## rhombohedral gallium vanadium carbide (GaVC₂) in R3m, #160, (112̄0) surface, 9.8 Å film
LDA results
VBM depth below vacuum: 4.71 eV

## orthorhombic tantalum oxide (Ta₂O₅) in Cmmm, #65, (110) surface, 11.0 Å film
PBEsol results
VBM depth below vacuum: 6.51 eV

## MnP₂GeSe₆, ultrathin sheet
PBEsol results
VBM depth below vacuum: 4.93 eV

## trigonal titanium oxide (TiO₂) in P3₁21, #152, (101̄1) surface, 3.9 Å film
PBEsol results
VBM depth below vacuum: 7.47 eV
experiment: TiO2 (anatase, I41/amd): ionisation energy = 7.3 eV (valence band maximum relative to vacuum)